Task: estimate the PET-OMat-S (machine-learned potential) result for NiAuZn<sub>3</sub> (space group P2<sub>1</sub>/m).
Answer: bulk modulus 112 GPa

Q: What does MS-PBEl give for a 2D sheet of AlAsSiS (space group P3m1) (2-layer-thick film)?
A: The hole mass (harmonic mean over directions) is 0.191 m_e.

Q: What does HSE03 give for InAl<sub>2</sub>As<sub>3</sub>(010) (space group Cc) (18.5 Å thick layer)?
A: The ionization potential is 5.50 eV.

Task: estimate the HSE result for the (001) surface of In2Se (space group Cmcm) (9.0 Å film).
Answer: density of states within about 0.2 eV of the Fermi level 0.306 states/eV per atom

Task: estimate the r²SCAN result for Heusler MnCo<sub>2</sub>Sn.
Answer: density of states within about 0.4 eV of the Fermi level 0.545 states/eV per atom, spin polarisation near the Fermi level 1.07 % and largest spin moment on one atom 3.460 μB
As measured, it has an ordered moment of 3.6 μB (L2_1, for Mn).

Task: estimate the optPBE-vdW result for Zr3TaSi4C8 (space group P1).
Answer: density of states within about 0.4 eV of the Fermi level 0.194 states/eV per atom

Task: estimate the AM05 result for W<sub>2</sub>Co(101) (space group I4/mcm) (5.5 Å thick layer).
Answer: calculated band gap 0.00 eV

Task: estimate the HSE06+D3 result for a 2D sheet of LiTlCl<sub>4</sub> (space group C2/m) (3-layer-thick film).
Answer: ionization potential 8.92 eV

Q: What does PET-OMAD-S+D3(BJ) (machine-learned potential) give for GaAl<sub>3</sub>As<sub>2</sub>SbP (space group Pm)?
A: The bulk modulus is 70 GPa.

Q: What does GGA-PBEsol give for Ca<sub>3</sub>Pt<sub>3</sub>Ni<sub>2</sub>PdGe<sub>6</sub> (space group F222)?
A: The energy of formation is -0.70 eV per atom.

Task: estimate the HSE result for the (110) surface of Fe2CoAl (space group F-43m) (8.0 Å film).
Answer: calculated band gap 0.00 eV

Task: estimate the GGA-PBEsol result for a Pb-for-Sn substitution in Y<sub>4</sub>SnBi<sub>2</sub> (space group I-42d) (1-in-4 replacement).
Answer: substitution energy 0.47 eV

Task: estimate the WC result for Ga substituting for Co in CoPtF6 (space group R-3) (1 in 4) (remark: doubtful: it includes the strain energy of another functional's geometry).
Answer: substitution energy -2.05 eV

Q: What does GGA-PBEsol give for Nb<sub>6</sub>CuAsP (space group P-6)?
A: The volume is 16.1 Å³ per atom.

Q: What does MS1 give for ZrPdIn<sub>2</sub>(001) (space group Cmcm) (10.4 Å thick layer)?
A: The calculated band gap is 0.00 eV.

Q: What does MS0 give for a Sb-for-Se substitution (6-fold site) in Cs<sub>2</sub>Se<sub>2</sub>O<sub>5</sub> (space group P1) (1-in-6 replacement)?
A: The net spin moment of the cell is 1 μB and the largest spin moment on one atom is 0.310 μB.

Task: estimate the r2SCAN+D3(BJ) result for hafnium tungstate (space group P-3m1).
Answer: calculated smallest direct gap 4.302 eV

Q: What does BEEF-vdW give for a Na-for-K substitution in FrKCl<sub>2</sub> (space group R-3m) (1-in-7 replacement) (remark: doubtful: it includes the strain energy of another functional's geometry)?
A: The substitution energy is 0.64 eV.

Task: estimate the r2SCAN+D3(BJ) result for a sheet of Sn3O4 (space group P21/c) (2 layers).
Answer: mean electron mass 0.47 electron masses

Q: What does optB88-vdW give for a Te-for-Hf substitution in hafnium trisulfide (space group P2<sub>1</sub>/m) (25% Te substitution) (remark: doubtful: the cells may differ in a second way, such as a distortion that only some of them made, so their differences needn't come from the stated change)?
A: The calculated widest gap near the Fermi level is 0.966 eV and the calculated gap between filled and empty levels is 0.966 eV.
As measured, undoped HfS3 (ZrSe3 type, P21/m) has an optical gap of 2.8 eV (optical absorption).

Q: What does r²SCAN give for PdAg<sub>2</sub>GaF<sub>6</sub>(110) (space group P-1) (9.7 Å thick layer) (remark: doubtful: the cells may differ in a second way, such as a distortion that only some of them made, so their differences needn't come from the stated change)?
A: The surface energy is 0.47 J/m².

Task: estimate the optPBE-vdW result for HfZr2MoN4 (space group P3m1).
Answer: density of states within about 0.4 eV of the Fermi level 0.532 states/eV per atom

Q: What does GGA-PBEsol give for InAl<sub>3</sub>N<sub>2</sub>P<sub>2</sub>(11-20) (space group P3m1) (7.0 Å thick layer)?
A: The surface energy is 0.22 J/m².

Q: What does r2SCAN+rVV10 give for Nb<sub>4</sub>Au(001) (space group C2/m) (21.7 Å thick layer)?
A: The work function is 3.69 eV.